DFT results

| compound | space group | case | method | result | observed |
|---|---|---|---|---|---|
| Ge2Mo2O7 | C2/m, monoclinic | - | r2SCAN+U | compression modulus 157 GPa | - |
| Co3Al2Ge2 (101) | Immm, orthorhombic | - | r²SCAN | work function φ 4.92 eV | - |
| ScSbS4 | P-1 | - | r2SCAN+rVV10 | compression modulus 23 GPa | - |
| wurtzite MgSe | P6_3mc, hexagonal | - | DD-r2SCANH with spin-orbit coupling | smallest vertical gap relative to the band gap Eg, both from DD-r2SCANH 0.00 eV | - |
| IrSbTe | P2_13, cubic | - | HSE06 | formation energy per atom -0.61 eV atom⁻¹ | - |
| FeCo3Al2 | P-3m1 | (10-12) surface | r²SCAN | work function φ 4.80 eV | - |
| ZnBe2Te3 | Cc, monoclinic | - | G₀W₀@r2SCAN (with r2SCAN's spin-orbit coupling added) | computed smallest direct gap from G0W0 with spin-orbit coupling 3.40 eV; computed difference between the direct and fundamental band gaps (G0W0+SOC) 0.49 eV | - |
| Mn3Co4Al | I4/mmm | (213) surface | r²SCAN | surface energy γ 2.49 J/m2 | - |
| Fe5Si3 | R-3m | - | r²SCAN | volumetric mass density 7.24 g cm⁻³; decomposition energy (negative if stable) 17 meV per atom; cohesive energy (E_coh) 4.90 eV atom⁻¹; DOS at EF 0.15 per eV per atom | Fe5Si3 (P63/mcm): density 6.474 g/cm³ (X-ray) |
| Sr2MgH6 (01-11) | P-3m1, trigonal | - | r²SCAN | surface energy γ 0.53 J/m2 | - |
| Sr2Ta2O7 | Cmcm, orthorhombic | - | r²SCAN | G 77 GPa; Young's modulus of elasticity 195 GPa | - |
| orthorhombic β-LiAlO2 | - | - | r²SCAN | volumetric mass density 2.72 g cm⁻³; decomposition energy (negative if stable) 6 meV per atom; cohesive energy (E_coh) 5.67 eV atom⁻¹ | density 2.685 g/cm³ (β, orthorhombic) |